crystal, symmetry, system, theory, result
hexagonal Ni7Sn4, "P-6m2, hexagonal", -, MACE-MPA-0 (machine-learned potential), volume 15 Å³/atom
HfZrTa2Se8, P2/m, -, rev-vdW-DF2, density of states within about 0.4 eV of the Fermi level 0.404 states/eV per atom
tetragonal GeO8SiSn2, "I-4, tetragonal", -, PBE0@PBE, calculated band gap 4.1 eV
trigonal CsKP2Sn2, "P3m1, trigonal", "superlattice, 2/2 stacking", r2SCAN, density 4.117 g/cm³; mean distance to the nearest neighbour 2.883 Å; lattice constant a 4.050 Å; lattice constant c 26.76 Å; mean distance from K to its 3 nearest neighbours 3.223 Å; mean distance from Cs to its 3 nearest neighbours 3.473 Å